{"formula": "strontium indium tantalum oxide Sr₂InTaO₆", "sg": "C2/m", "case": "V_Ta", "xc": "DD-RSH-CAM", "transition level above valence band (+3/+2) [eV]": 2.08, "transition level below conduction band (+3/+2) [eV]": 5.03, "transition level above valence band (+2/+1) [eV]": 2.38, "transition level below conduction band (+2/+1) [eV]": 4.73}
{"formula": "lithium strontium phosphide Li₄SrP₂", "sg": "R-3m", "case": "V_Sr", "xc": "r²SCAN with HSE06 band edges", "remark": "further charges may be stable", "transition level above valence band (+2/0) [eV]": 0.26, "transition level below conduction band (+2/0) [eV]": 1.39, "transition level above valence band (0/-2) [eV]": 0.28, "transition level below conduction band (0/-2) [eV]": 1.37}
{"formula": "C", "sg": "Fd-3m", "case": "As_C–As_C center", "xc": "HSE06", "remark": "As_C–As_C(0) is lower with its parts further apart; As_C–As_C(-2) is lower with its parts further apart", "transition level above valence band (0/-2) [eV]": 4.54, "transition level below conduction band (0/-2) [eV]": 0.77}
{"formula": "BaNb2O6", "sg": "Pbam", "case": "interstitial Nb", "xc": "r²SCAN with HSE06 band edges", "remark": "further charges may be stable", "transition level above valence band (+5/+3) [eV]": 3.04, "transition level below conduction band (+5/+3) [eV]": 1.04, "transition level above valence band (+3/+2) [eV]": 3.31, "transition level below conduction band (+3/+2) [eV]": 0.77, "transition level above valence band (+2/+1) [eV]": 3.65, "transition level below conduction band (+2/+1) [eV]": 0.43}
{"formula": "rhombohedral YOF", "case": "Feᵢ", "xc": "r²SCAN with HSE06 band edges", "remark": "further charges may be stable", "transition level above valence band (+4/+3) [eV]": 1.10}
{"formula": "rhombohedral LaAlO₃", "sg": "R-3c", "case": "V_Al–Mg_Al center", "xc": "HSE06", "remark": "a level of Mg_Al–v_Al may be missing", "transition level above valence band (-2/-4) [eV]": 1.52, "transition level below conduction band (-2/-4) [eV]": 3.94}
{"formula": "1T-SnSe₂", "sg": "P-3m1", "case": "Nb_Sn", "xc": "HSE06", "transition level above valence band (0/-1) [eV]": 1.19, "transition level below conduction band (0/-1) [eV]": 0.12}
{"formula": "α-GeTe", "sg": "R3m", "case": "Oᵢ", "xc": "DD-RSH-CAM", "remark": "further charges may be stable", "transition level above valence band (0/-2) [eV]": 0.01, "transition level below conduction band (0/-2) [eV]": 0.56}
{"formula": "alpha-NaFeO2-type SrHfN2", "sg": "R-3m", "case": "Sr vacancy", "xc": "r²SCAN with HSE06 band edges", "remark": "further charges may be stable", "transition level above valence band (+4/+2) [eV]": 0.24, "transition level below conduction band (+4/+2) [eV]": 0.94, "transition level above valence band (+2/-2) [eV]": 0.27, "transition level below conduction band (+2/-2) [eV]": 0.92}
{"formula": "GeSb₂Te₄", "sg": "R3m", "case": "Ga_Ge", "xc": "HSE06", "remark": "further charges may be stable", "transition level above valence band (+1/-1) [eV]": 0.08, "transition level below conduction band (+1/-1) [eV]": 0.32}
{"formula": "zinc-blende AlAs", "sg": "F-43m", "case": "As vacancy", "xc": "r²SCAN with HSE06 band edges", "transition level above valence band (+2/+1) [eV]": 0.25, "transition level below conduction band (+2/+1) [eV]": 1.84}
{"formula": "tetragonal BiOCl", "sg": "P4/nmm", "case": "Sn on Bi's site", "xc": "r²SCAN+rVV10 with HSE06 band edges", "remark": "further charges may be stable", "transition level above valence band (+1/-1) [eV]": 2.03, "transition level below conduction band (+1/-1) [eV]": 1.55}
{"formula": "SrB2S4", "sg": "P21/c", "case": "interstitial B", "xc": "DD-RSH-CAM", "transition level above valence band (+3/+1) [eV]": 1.16, "transition level below conduction band (+3/+1) [eV]": 3.33, "transition level above valence band (-1/-2) [eV]": 4.06, "transition level below conduction band (-1/-2) [eV]": 0.43, "transition level above valence band (-2/-3) [eV]": 4.49, "transition level below conduction band (-2/-3) [eV]": 0.00}
{"formula": "IrSbAs", "sg": "P21/c", "case": "C on As's site", "xc": "HSE06", "remark": "further charges may be stable", "transition level above valence band (+1/-1) [eV]": 0.41, "transition level below conduction band (+1/-1) [eV]": 0.87}
{"formula": "Na₂BeB₂O₅", "sg": "C2/c", "case": "Bᵢ", "xc": "r²SCAN with HSE06 band edges", "remark": "further charges may be stable", "transition level above valence band (+3/+1) [eV]": 3.22, "transition level below conduction band (+3/+1) [eV]": 3.54, "transition level above valence band (+1/0) [eV]": 4.63, "transition level below conduction band (+1/0) [eV]": 2.13, "transition level above valence band (0/-1) [eV]": 4.95, "transition level below conduction band (0/-1) [eV]": 1.81}
{"formula": "LaMg₃Bi₃ intermetallic", "sg": "R-3", "case": "V_Bi", "xc": "HSE06", "remark": "further charges may be stable", "transition level above valence band (+1/0) [eV]": 0.78, "transition level below conduction band (+1/0) [eV]": 0.26}
{"formula": "AgGeSiP₃", "sg": "Cm", "case": "P_Ge", "xc": "HSE06", "transition level above valence band (0/-1) [eV]": 0.06, "transition level below conduction band (0/-1) [eV]": 0.26}
{"formula": "TiGeO₄", "sg": "P2₁/c", "case": "Nb_Ti", "xc": "r²SCAN with HSE06 band edges", "remark": "further charges may be stable", "transition level above valence band (+1/0) [eV]": 2.88, "transition level below conduction band (+1/0) [eV]": 0.35}
{"formula": "CuGa2AsSe2", "sg": "I-4m2", "case": "Se vacancy", "xc": "DD-RSH-CAM", "remark": "further charges may be stable", "transition level above valence band (0/-2) [eV]": 1.05, "transition level below conduction band (0/-2) [eV]": 0.14}
{"formula": "barium niobium oxide BaNb₂O₄", "sg": "Pbcm", "case": "V_O, Wyckoff position 4d (0.48, 0.65, 0.25)", "xc": "r²SCAN with HSE06 band edges", "transition level above valence band (0/-1) [eV]": 1.09, "transition level below conduction band (0/-1) [eV]": 0.37}
{"formula": "Na₃Ag₃W₂O₆F₆", "sg": "R-3", "case": "Ni_W", "xc": "r²SCAN with HSE06 band edges", "transition level above valence band (+2/+1) [eV]": 0.22, "transition level below conduction band (+2/+1) [eV]": 3.80, "transition level above valence band (+1/0) [eV]": 0.77, "transition level below conduction band (+1/0) [eV]": 3.25, "transition level above valence band (0/-1) [eV]": 1.50, "transition level below conduction band (0/-1) [eV]": 2.52}
{"formula": "Ga4Sb3As", "sg": "P-43m", "case": "Sb vacancy", "xc": "DD-RSH-CAM", "transition level above valence band (+1/-1) [eV]": 0.15, "transition level below conduction band (+1/-1) [eV]": 0.32}
{"formula": "antiperovskite Ca3BiN", "sg": "Pm-3m", "case": "C on N's site", "xc": "r²SCAN with HSE06 band edges", "transition level above valence band (+1/0) [eV]": 0.04}
{"formula": "zinc platinum oxide ZnPt₃O₆", "sg": "Cmmm", "case": "F_O, 4j, frac. coords. 0 0.15 0.5", "xc": "HSE06", "remark": "further charges may be stable", "transition level above valence band (+1/0) [eV]": 0.46, "transition level below conduction band (+1/0) [eV]": 0.77, "transition level above valence band (0/-1) [eV]": 0.66, "transition level below conduction band (0/-1) [eV]": 0.57}
{"formula": "Ag₃Sn₂Ge₃P₆", "sg": "I-43m", "case": "O_P", "xc": "HSE06", "transition level above valence band (+1/0) [eV]": 0.01, "transition level below conduction band (+1/0) [eV]": 0.49, "transition level above valence band (0/-1) [eV]": 0.02, "transition level below conduction band (0/-1) [eV]": 0.48}
{"formula": "SrBiS₂F", "sg": "P4/nmm", "case": "S_F", "xc": "HSE06", "remark": "By its imaginary polar vibration the perfect crystal would distort at 0 K, and these numbers are for the undistorted form", "transition level above valence band (+2/+1) [eV]": 1.10, "transition level below conduction band (+2/+1) [eV]": 0.12, "transition level above valence band (+1/0) [eV]": 1.22, "transition level below conduction band (+1/0) [eV]": 0.00}
{"formula": "Ag2HgSnSeS3", "sg": "Cm", "case": "S vacancy, site 4b at 0.36 0.26 0.24", "xc": "DD-RSH-CAM", "remark": "further charges may be stable", "transition level above valence band (+2/0) [eV]": 0.36, "transition level below conduction band (+2/0) [eV]": 0.65}
{"formula": "Cu₂HgSiSe₄", "sg": "Pmn2₁", "case": "Si_Cu", "xc": "HSE06", "transition level above valence band (+3/+1) [eV]": 0.23, "transition level below conduction band (+3/+1) [eV]": 0.81}
{"formula": "barium indium oxide BaIn₂O₄", "sg": "P2₁/c", "case": "Inᵢ", "xc": "HSE06", "transition level above valence band (+3/+1) [eV]": 2.03, "transition level below conduction band (+3/+1) [eV]": 0.75}
{"formula": "zinc-blende GeSi", "case": "Mg_Ge", "xc": "HSE06", "remark": "further charges may be stable", "transition level above valence band (0/-1) [eV]": 0.38, "transition level below conduction band (0/-1) [eV]": 0.72, "transition level above valence band (-1/-2) [eV]": 0.73, "transition level below conduction band (-1/-2) [eV]": 0.36}
{"formula": "magnesium mercury telluride MgHg₃Te₄", "sg": "P-43m", "case": "Hgᵢ", "xc": "r²SCAN+rVV10 with HSE06 band edges", "remark": "further charges may be stable", "transition level above valence band (+2/+1) [eV]": 0.75, "transition level below conduction band (+2/+1) [eV]": 0.01, "transition level above valence band (+1/0) [eV]": 0.76, "transition level below conduction band (+1/0) [eV]": 0.00}
{"formula": "Pb(OH)I", "sg": "Pnma", "case": "V_H", "xc": "DD-RSH-CAM", "transition level above valence band (+1/-1) [eV]": 0.96, "transition level below conduction band (+1/-1) [eV]": 3.27}